DFT results

Calculations on the gas-phase reaction Li(Me-amd) → Li + Me-amd (Me-amd: N,N'-dimethylacetamidinato) with ωB97M-V//PBE0-D3(BJ) (remark: not checked against measurements) yield a bond dissociation enthalpy (BDE) at 298 K of 371.5 kJ/mol, a ΔG<sub>rxn</sub> at 298 K and 1 bar of 334 kJ/mol, a ΔG<sub>rxn</sub> at 500 K and 1 bar of 308 kJ/mol and a ΔG<sub>rxn</sub> at 700 K and 1 bar of 282 kJ/mol.

Calculations on single Sb adatom on a free-standing pristine 1H-TaS<sub>2</sub> monolayer with r2SCAN+rVV10 on rev-vdW-DF2 geometries (remark: not checked against measurements; noisy, as this method makes the sheet falsely magnetic) yield a through-plane migration barrier across the sheet from the landing site of 5.12 eV.

Calculations on SiH<sub>3</sub>Cl* → SiH<sub>2</sub>Cl* + H* on the Si-terminated (10-11) surface of hexagonal MoSi<sub>2</sub> with optB88-vdW//rev-vdW-DF2 (remark: not checked against measurements; a pose with a barely broken bond is lower) yield a ΔE<sub>rxn</sub> (species adsorbed separately) of -0.67 eV.

With LAK on r2SCAN geometries, we obtain for an In atom (bonded to 5 O; 3.65 Å from the defect) at an O vacancy (charge +2; the missing O was bonded to 2 In and 2 Zn; nearest metals Zn at 2.3 Å, In at 2.5 Å, Zn at 3.1 Å, Ga at 3.3 Å and In at 3.3 Å) in amorphous InGaZnO<sub>4</sub> with a low mass density of 5.24 g cm⁻³ (remark: such values missed their lab check, which had only other elements; a learned potential made the glass) a ¹¹⁵In NMR quadrupolar coupling parameter C_Q of -129 MHz.

Calculations on gaseous SiMe2F(NHSiMe3) (name: fluorodimethyl(trimethylsilylamino)silane) with ωB97X-D3(BJ) yield a ZPE of 5.607 eV.

With CCSD(T)//PBE0-D3(BJ), we obtain for the gas-phase reaction AlCl3(SMe2) → AlCl3 + Me2S a bond dissociation enthalpy (BDE) at 298 K of 119.0 kJ/mol.

With PBE0-D3(BJ), we obtain for gaseous GeMe3(dmae) (dmae: 2-dimethylaminoethoxo) a Ge-C bond distance, center to ligand of 1.943 Å, a Ge-O bond distance, center to ligand of 1.795 Å, a Ge-N bond distance, center to ligand of 3.388 Å, a q<sub>IAO</sub> of the central Ge of 1.21 e and a net Bader charge on the Ge center of 1.83 e.

Calculations on an isolated pair of neutral Fe and Se atoms (lowest electronic state found, relative to the separate atoms) with scalar-relativistic PBE0 (remark: not checked against measurements) yield a pair potential V(r) at r = 2 Å of -2.725 eV.

With DFT (LDA), we obtain for wurtzite AlN with Sc on 8.33% of the cation sites (stress-free, one quasi-random Al44Sc4N48 cell) (remark: the same calculation in r2SCAN+rVV10 missed its lab check) an ε<sub>∞</sub> perpendicular to c of 4.68 and an ε∞ (E ∥ c) of 4.92.

Calculations on the nearest metal to an H on metal at an O vacancy holding one H (charge +1) in amorphous In-Ga-Zn-O (In:Ga:Zn = 4:1:1) with HSE06 ΔSCF on r2SCAN geometries (remark: not checked against measurements; a learned potential made the glass; without the cell's charged background, about 0.2 eV higher per unit of positive charge; some sites include a lasting rearrangement of the glass) yield an avg. ΔBE(In 3d) (8 In sites, vs. mean In BE of the defect-free film) of 0.17 eV, a minimum In 3d core-level shift (CLS) across 8 In sites, referenced to the mean In binding energy in the defect-free film of -0.09 eV, a maximum ΔE<sub>B</sub>(In 3d) over 8 In-occupied sites, referenced to the mean for In in the defect-free film of 0.52 eV, a site-averaged indium 3d core-electron binding energy shift (ΔCEBE) for the 5 sites bonded to 4 oxygen and 1 hydrogen atoms, relative to the indium mean in the defect-free film of 0.16 eV and a site-averaged indium 3d core-electron binding energy shift (ΔCEBE) for the 3 sites bonded to 5 oxygen and 1 hydrogen atoms, relative to the indium mean in the defect-free film of 0.19 eV.

With harmonic transition-state theory on rev-vdW-DF2, we obtain for the Al(CH3)2Cl + RuCl4 → Al(CH3)2Cl2 + RuCl3 reaction with all species adsorbed on Al-terminated RuAl(100) (remark: this method missed its lab check on barriers; a bond is so stretched that an adsorbate may be little more than its pieces; close to its periodic image, so may depend on the cell's size; further bonds break past the saddle) a log10 of the site-normalized backward rate constant in s⁻¹ at unit coverages, 300 °C of 4.3.

Calculations on the reaction AsH3(g) + H* → AsH2* + H2(g) (exchange with a surface group; the two bonds swap partners) at a surface Ge atom next to Si on H-covered Si(001)-2×1 (lateral cell area of 2.36 nm²) with transition-state theory on rev-vdW-DF2//r2SCAN+rVV10 (remark: not checked against measurements) yield a log10 of the gas-surface reaction rate in s⁻¹ per free site at a reactant gas pressure of 1 Torr and 400 °C of -8.2, a log10 of the gas-surface reaction rate in s⁻¹ per free site at a reactant gas pressure of 1 Torr and 600 °C of -5.5, a log10 of the gas-surface reaction rate in s⁻¹ per free site at a reactant gas pressure of 1 Torr and 800 °C of -3.8 and a log10 of the gas-surface reaction rate in s⁻¹ per free site at a reactant gas pressure of 1 Torr and 1000 °C of -2.6.

With DFT-PBEsol, we obtain for Cr diffusion within the Σ5 symmetric tilt grain boundary with (310) boundary plane and [001] tilt axis in fcc Au (remark: the same calculation in r2SCAN missed its lab check) a migration barrier of the Cr_Au–V_Au complex in the [1-30] direction of 1.07 eV.

Calculations on the gas-phase reaction Hf(NMe2)3(SMe) → Hf(NMe2)3 + SMe with a collision-limit estimate on r2SCAN-D4//PBE0-D3(BJ) (remark: not checked against measurements) yield a log10 of an upper bound on the high-pressure rate constant in s⁻¹ at 200 °C of -23.3, a log10 of an upper bound on the high-pressure rate constant in s⁻¹ at 300 °C of -15.9 and a log10 of an upper bound on the high-pressure rate constant in s⁻¹ at 400 °C of -10.8.

Calculations on gaseous RuHCl (name: chlorohydridoruthenium) with B2GP-PLYP-D3(BJ)//ωB97X-D3(BJ) (remark: the singlet is spin-contaminated, so the true gap may differ much; a ground state's spin is unsure) yield a singlet–quintet electronic energy gap, E(singlet) − E(quintet) of 0.42 eV.

Calculations on a freestanding Hf<sub>0.5</sub>Zr<sub>0.5</sub>O<sub>2</sub> membrane with (001) faces and 2 cation layers, derived from the polar oIII polymorph (Pca2_1) (polarization along the c axis, alternating Hf/Zr layers, OH⁻ added to the positive side and H⁺ to the negative side, 1 of each per 26 Å² surface cell) with r2SCAN+rVV10 (remark: not checked against measurements; it may have no barrier to the lower form; only metastable) yield a cation layer 1–2 spacing change vs. bulk (layer 1 at the positive polar face) of -5.9 %.

With harmonic transition-state theory on optB88-vdW//rev-vdW-DF2, we obtain for the reaction AlCpI* → AlI* + (Cp)* on Al/Co-terminated CoAl(110) (remark: the same calculation in rev-vdW-DF2 missed its lab check on barriers; the program warned about an electronic state) a base-10 logarithm of the forward reaction rate constant in s⁻¹ at 200 °C of 7.7, a base-10 logarithm of the forward reaction rate constant in s⁻¹ at 300 °C of 8.7, a base-10 logarithm of the forward reaction rate constant in s⁻¹ at 400 °C of 9.4 and a log10 of the site-normalized backward rate constant in s⁻¹ at unit coverages, 300 °C of 9.8.

With DFT-r2SCAN, we obtain for F occupying the oxygen site in amorphous 3:2:1 In-Ga-Zn oxide (at an O site with original In–O bond lengths of 2.08, 2.13 and 2.27 Å) (remark: a learned potential made the glass; not checked against measurements; one site in one model; in a larger cell the conduction band may take its electrons) a (-1/+1) level's depth below the conduction band minimum of -0.63 eV.

With optB88-vdW on rev-vdW-DF2 geometries, we obtain for an ordered monolayer of the carboxylic acid C9H18O2 (R-COOH → RCOO* + ½ H2, R = octyl) on bare TiN(100) (remark: not checked against measurements; a small difference, which magnifies errors) a grafting energy per additional molecule between grafting densities of 3.20 and 3.74 nm⁻² (negative = favourable) of -4.2 eV and a grafting energy per additional molecule between grafting densities of 3.74 and 4.48 nm⁻² (negative = favourable) of -3.5 eV.

With r2SCAN with a full core hole, we obtain for an O atom (of a hydroxyl; neighbours In at 2.11 Å (which has 6 O), In at 2.13 Å (6 O); H at 0.973 Å; 0.97 Å from the defect) at interstitial H (charge +1; as a hydroxyl; nearest metals In at 2.6 Å, In at 2.6 Å, Ga at 2.7 Å, In at 3.1 Å and Zn at 3.2 Å) in amorphous In-Ga-Zn oxide (In:Ga:Zn = 10:1:1) (1 eV broadening, energy scale calibrated to ZnO's measured peak) (remark: such values missed their lab check; a learned potential made the glass) a photon energy at which the O K-edge absorption cross section first reaches 0.25 Mb of 533.61 eV, an E<sub>centroid</sub> (O K-edge XAS, 528–548 eV) of 539.11 eV, a location of the 1st of 2 maxima in the O K-edge absorption cross-section of 535.9 eV and an energy of the 2nd of 2 peaks in the O K-edge XANES of 543.8 eV.

With transition-state theory on RPBE with r2SCAN+rVV10's prefactor, we obtain for a lone iridium adatom at an A step on Ir(111) whose edge has magnesium in every second site (remark: the same calculation in r2SCAN+rVV10 missed its lab check on barriers; the adatom is metastable, as it's lower once it enters or rearranges the surface; the added element's arrangement is assumed) a hop-over (roll-over) step-descent rate per path at 25 °C of 0.00017 s⁻¹, a hop-over (roll-over) step-descent rate per path at 100 °C of 0.30 s⁻¹, a hop-over (roll-over) step-descent rate per path at 250 °C of 1500 s⁻¹ and a hop-over (roll-over) step-descent rate per path at 400 °C of 170000 s⁻¹.

Calculations on the reaction H2O(g) → OH* + H* (dissociative adsorption; OH goes to the In atom and H to the P atom) at the two atoms of one dimer (bare In and bare P) on clean mixed-dimer InP(001)-(2×4) surface (lateral cell area of 2.77 nm²) with transition-state theory on HSE06-D3(BJ)//r2SCAN+rVV10 (remark: r2SCAN+rVV10 missed its lab check on barriers) yield a log10 of the gas-surface reaction rate in s⁻¹ per free site at a reactant gas pressure of 1 Torr and 400 °C of 0.1, a log10 of the gas-surface reaction rate in s⁻¹ per free site at a reactant gas pressure of 1 Torr and 550 °C of 0.6, a log10 of the gas-surface reaction rate in s⁻¹ per free site at a reactant gas pressure of 1 Torr and 700 °C of 1.0, a common logarithm of the rate constant in s⁻¹ for the adsorbed reactant to cross the barrier at 400 °C of 6.1, a common logarithm of the rate constant in s⁻¹ for the adsorbed reactant to cross the barrier at 550 °C of 7.3 and a common logarithm of the rate constant in s⁻¹ for the adsorbed reactant to cross the barrier at 700 °C of 8.1.

With RPBE on rescaled r2SCAN geometries, we obtain for a freestanding 1.46 nm thick membrane with (100) surface orientation, made of PtAl (P2<sub>1</sub>3, no. 198) (12 atomic layers, both surfaces Al/Pt-terminated and cut 0.92 Å above the next Al/Pt plane, T = 300 K, transport along the higher-conductivity in-plane <100> direction) (remark: not checked against measurements) a width-normalized ballistic conductance of 5.02 G₀/nm, an area-normalized ballistic conductance of 0.262 ×10¹⁵ S/m², a ratio of ballistic conductance per cross-sectional area to that of the bulk of 1.13 and a CRTA conductivity divided by the bulk value at identical τ of 1.07.

Calculations on vacancy-mediated Ti diffusion in Mo (Im-3m, no. 229) (replacing molybdenum, with a molybdenum-site vacancy as its partner) with PBEsol on r2SCAN geometries (remark: not checked against measurements) yield a migration energy for three-dimensional diffusion of 1.33 eV, a peak energy of the highest impurity–vacancy exchange step, measured from the most strongly bound impurity–vacancy pair of 1.17 eV and a solute–vacancy binding energy (positive = attractive) of -0.06 eV.

With HSE06 ΔSCF on r2SCAN+rVV10 geometries, we obtain for a Cl atom (bonded to Mo, and to Hf of the surface) of intact adsorbed MoO2Cl2 on clean (001) face of HfO<sub>2</sub> in the monoclinic phase (adsorbed at a surface density of 0.95 × 10¹⁴ per cm²) (remark: not checked against measurements; the surface is metastable, as it has a lower form; partly dissociated, with a bond stretched by over 18%; at best metastable, as a reacted form is lower; a bond of the surface opens) a ΔE<sub>B</sub>(Cl 2p3/2) relative to Mo-bonded Cl in MoO<sub>2</sub>Cl<sub>2</sub> gas of -2.73 eV.

Calculations on adsorbed HfCl<sub>4</sub> on a bare α-Al<sub>2</sub>O<sub>3</sub> (0001) surface (undissociated, 0.73 molecules/nm²) with HSE06-D3//r2SCAN+rVV10 (remark: not checked against measurements; at best metastable, as a reacted form is lower in r2SCAN+rVV10) yield an electronic adsorption energy ΔE<sub>ads</sub>, exothermic negative of -4.61 eV.

With DFT-r2SCAN, we obtain for 4H-SiC (P63mc) with Te on 0.781% of the Si sites (3.8×10²⁰ cm⁻³) (periodic array of neutral dopants, site beside 4 C (hexagonal), at the undoped r2SCAN lattice, site symmetry 3m) (remark: not checked against measurements; another form is close in energy, and other methods may prefer it) a relative c-axis expansion expected on cell optimization of 0.031 %, a linear strain transverse to c on releasing the cell constraint of 0.196 %, a doping-induced linear strain coefficient β (ε = βN) of 3.73 Å^3 and a calculated ΔE<sub>g</sub> from dopant-induced strain only of 0.009 eV.

Calculations on the reaction Ti(N(CH3)2)4(g) + 7 AlH3(N(CH3)3)(g) → Al3Ti(s) + 4 AlH2(N(CH3)2)(g) + 7 N(CH3)3(g) + 13/2 H2(g) with ωB97M-V with measured sublimation enthalpies and rev-vdW-DF2's formation energy of the solid (remark: this method missed its lab check) yield a 298 K reaction enthalpy of 1.96 eV.

With r2SCAN ΔSCF, we obtain for the O atom (of those within 4 Å) whose 1s level changes most at an O vacancy holding one H (charge -1; with two electrons trapped on metals) in amorphous indium-gallium oxide (1:5 In:Ga) (remark: not checked against measurements; a learned potential made the glass; without the cell's charged background, about 0.2 eV higher per unit of positive charge; some sites include a lasting rearrangement of the glass; most sites are probably less stable than at charge +1) an O 1s core-level shift (CLS) averaged over 6 sites and referenced to the mean O binding energy in the defect-free film of -0.46 eV, an O 1s core-level binding energy shift relative to the O average in the defect-free film (minimum over 6 sites) of -0.90 eV and a highest O 1s core-level shift among 6 sites, relative to the mean O 1s binding energy of the defect-free film of 0.14 eV.

With scalar-relativistic Hartree-Fock, we obtain for a free pair of neutral carbon and indium atoms (most stable electronic state found, E = 0 for the dissociated atoms) (remark: not checked against measurements) a pair potential V(r) at r = 1.6 Å of 2.971 eV, a pair potential V(r) at r = 1.8 Å of -0.338 eV and a pair potential V(r) at r = 2 Å of -1.644 eV.

Calculations on the gas-phase reaction Si(CH3)2(N(CH3)2)2 + SiF(OH)(OSiH3)2 → Si(CH3)2(N(CH3)2)(OSiF(OSiH3)2) + HN(CH3)2 (second reactant: a molecular model of a silanol beside a fluoride; surface modeled: silica) with ωB97X-D3(BJ) yield a first reactant's reacting Si–N bond length of 1.73 Å, a Mayer bond order (MBO) of the reactive Si–N bond in the first reactant of 1.09, a Hirshfeld charge of Si in the first reactant of 0.43 e, a second reactant's reacting H–O bond length of 0.96 Å and a Mayer bond order of the reacting H-O bond in the second reactant of 0.93.

With transition-state theory on optB88-vdW//r2SCAN+rVV10, we obtain for the reaction aniline → C6H6N* + H* (by C-H scission) on Ru(0001) surface with a full monolayer of hydrogen adsorbed at fcc sites (1.01 nm² surface unit cell, gas-phase pressure of 10 Pa) (remark: r2SCAN+rVV10 missed its lab check on sticking probabilities; with estimated vibrations) a log10(k/s⁻¹) from the adsorbed state at 250 °C of -8.3.